| compound | case | theory | Ti-N distance (bond to the leaving group) [Å] | magnitude of the imaginary frequency [cm-1] |
|---|---|---|---|---|
| second transition state in the aqueous cleavage of the Ti-N bond of Ti(OH)3-NHTi(OH)3 (a cluster model of the oxidised surface of a nitride of Ti) by HF | 3 further explicit waters, etchant at 1 mol/L, a path on which the metal first binds the new group; at this point: Ti-N breaks | B3LYP-D4/C-PCM | 3.593 | 45 |